{"compound": "Hf4NiGa", "space_group": "I422", "method": "r2SCAN", "ε2^inter(3 eV)": 14, "ε2^inter(5 eV)": 6.5}
{"compound": "ErWO4Cl", "space_group": "C2/m", "method": "r2SCAN shifted to the HSE06 gap", "long-wavelength limit of the optical refractive index n∞": 1.90, "clamped-ion dielectric permittivity ε(∞)": 3.60, "refractive index at 589 nm": 1.93, "birefringence Δn at long wavelengths": 0.096, "birefringence (λ = 589 nm)": 0.104, "Abbe's number": 36}